First-principles data

- Ir3W2V in Pmmm: DFT-r2SCAN imaginary part of the interband dielectric function at 0.5 eV 42, imaginary part of the interband dielectric function at 0.75 eV 17, imaginary part of the interband dielectric function at 1 eV 18, imaginary part of the interband dielectric function at 1.25 eV 24, imaginary part of the interband dielectric function at 1.5 eV 28, imaginary part of the interband dielectric function at 2 eV 27
- Ir2ZnIn in Fm-3m: DFT-r2SCAN plasma energy 6.54 eV, root mean square (RMS) electron velocity on the Fermi surface 10.1 ×10⁵ m/s, product of electrical resistivity ρ and carrier mean free path λ 11.8 ×10⁻¹⁶ Ω m²